Simulation summary

1. 3R-tantalum(IV) selenide(01-18) slab: r2SCAN+D4 E_surf 0.55 J/m²
2. MnFeOs2 (Ama2): r2SCAN D_calc 15.46 g/cc, decomposition energy (negative if stable) 83 meV per atom, E_coh per atom 5.96 eV per atom, D(EF) 0.70 per eV per atom
3. CuSe (cupric selenide) (P-3m1), without spin polarization: r2SCAN heat of formation -0.20 eV per atom; vs experiment: CuSe (α, P63/mmc): formation enthalpy -39.5 kJ/mol (298.15 K, direct synthesis calorimetry)
4. Ra4ThO6 (R-3c): r2SCAN heat of formation -2.95 eV per atom
5. Cd8Hg2MgS12Tc (P1): HSEsol net magnetic moment μ 0.00 μB per atom
6. Ni2Rb3Se4 (C2): r2SCAN average volume per atom 30.9 Å³/atom
7. CuLiO28Rb2Ta8Y4 (C2): HSE06 average volume per atom 14.1 Å³/atom
8. CdCuGaS3 (I-42d): r2SCAN net magnetic moment μ 0.00 μB per atom
9. As4GeHg2Si (I-4): r2SCAN+rVV10 heat of formation -0.01 eV per atom
10. B4LiN4 (C2/m): HSE06 calculated minimum vertical gap between the valence and conduction bands 4.02 eV
11. Cs6F7O11SbTe5 (P1): r2SCAN+rVV10 D_calc 4.82 g/cc, decomposition energy (negative if stable) 18 meV per atom, E_coh per atom 3.85 eV per atom
12. natisite-type GeLi2O5Ti: r2SCAN incompressibility 103 GPa
13. MoW(010) slab (Cmmm): r2SCAN work function φ 4.70 eV
14. CdMgP2Sr (C2/m): PBEsol net magnetic moment μ 0.00 μB per atom
15. Ni6RuZn(105) slab (I41/amd): r2SCAN E_surf 2.18 J/m²
16. CsGe2Ir5Sc (P4/mmm): r2SCAN average volume per atom 20.4 Å³/atom
17. Pt12Zr (I4/mmm): r2SCAN D_calc 18.61 g/cc, decomposition energy (negative if stable) 244 meV per atom, E_coh per atom 5.81 eV per atom, D(EF) 0.91 per eV per atom
18. CuO6Y3 (P-1): r2SCAN heat of formation -3.07 eV per atom
19. BBi18CIn4Zr30 (P31m): r2SCAN calculated bandgap energy 0.00 eV
20. As2NaP6Si4TaW (Pmma): HSE06 calculated bandgap energy 0.54 eV
21. Ge2O6V (Cmmm): r2SCAN+U rigidity modulus 147 GPa, elastic modulus (E) 370 GPa
22. IrPt2RbSe6 (C2/m): r2SCAN+rVV10 D_calc 6.63 g/cc, decomposition energy (negative if stable) 2 meV per atom, E_coh per atom 4.28 eV per atom
23. Al2Hg3Li2Mg2S9(111) slab (P1): r2SCAN+rVV10 E_surf 0.65 J/m²
24. BiBO3 (R-3), (10-10) surface: r2SCAN ionization potential 5.58 eV